First-principles data

Within DFT-PBEsol, RbK5Br6 (C2/m, monoclinic) is found to have a mean Br-site bond distance (CN = 6) of 3.295 angstrom.